DFT results

[PBE] Co9 Ta2 W1 [R3m, rhombohedral], uniaxially strained by +1.5% along [0001], zero transverse strain: density of states within about 0.4 eV of the Fermi level = 0.966 states/eV per atom
[r2SCAN] TiHfCN [Cm], +1.5% uniaxial strain along [010]: density of states within about 0.4 eV of the Fermi level = 0.274 states/eV per atom
[r2SCAN] O4 V1 W1 [P2/m, monoclinic]: density of states within about 0.4 eV of the Fermi level = 0.343 states/eV per atom, largest spin moment on one atom = 1.448 μB
[optB88-vdW] ordered Zr0.5Ti0.5Te2 [Cmc21, orthorhombic]: density of states within about 0.4 eV of the Fermi level = 0.640 states/eV per atom
[PBE+D3(BJ)] Nb4S3Se5 [P3m1], -1.5% biaxial strain in the (0001) plane (remark: doubtful: the average over energy may be far from the value at the Fermi level itself, and can even change the other way): density of states within about 0.4 eV of the Fermi level = 0.689 states/eV per atom
[LDA] Ag3 Cu1 Ni2 Sn2 [Pm, monoclinic]: density of states within about 0.4 eV of the Fermi level = 0.424 states/eV per atom
[PBE] Hg1 Mg2 Pt2 Si2 Tl1 [P3m1, trigonal], (0001) biaxial strain, ε = +1.6%: density of states within about 0.4 eV of the Fermi level = 0.316 states/eV per atom, energy relative to the unstrained cell = 4.194 meV/atom, mean in-plane stress, positive in tension = 2.299 GPa
[r2SCAN] Fe2 Mn1 Ni3 [C2/m, monoclinic], (100) biaxial strain, ε = -1.5%: density of states within about 0.4 eV of the Fermi level = 0.628 states/eV per atom, spin polarisation near the Fermi level = -44.58 %, largest spin moment on one atom = 3.339 μB
[PBE] Fe3 Mn1 Ni12 [P4/mmm, tetragonal], (001) biaxial strain, ε = +1.6%: density of states within about 0.4 eV of the Fermi level = 0.840 states/eV per atom, spin polarisation near the Fermi level = -42.97 %, largest spin moment on one atom = 3.292 μB
[PBEsol] C1 N2 Nb1 Zr2 [Cm, monoclinic], 56% unlike-species pairs, Cm ordering: density of states within about 0.4 eV of the Fermi level = 0.454 states/eV per atom, energy relative to the Pm order = -6.514 meV/atom
[GFN1-xTB (tight binding)] Chevrel-phase Mo6AgS8, uniaxial strain ε = +0.75% along [1-100] (remark: doubtful: the cells may differ in a second way, such as a distortion that only some of them made, so their differences needn't come from the stated change): density of states within about 0.4 eV of the Fermi level = 0.683 states/eV per atom, energy relative to the unstrained cell = -2.712 meV/atom, uniaxial stress, positive in tension = -0.327 GPa
[LDA] SnZr2WSe8 [P3m1], on the lattice of SnZr2WS8: density of states within about 0.4 eV of the Fermi level = 0.279 states/eV per atom